Computed values

Compound & Symmetry & Method & Energy of mixing from In4GeSb2Se and In4GeSb2S in the I-42m structure [meV/atom] \\
\hline
In₈Ge₂Sb₄SeS & Amm2 & PBEsol & 0.802 \\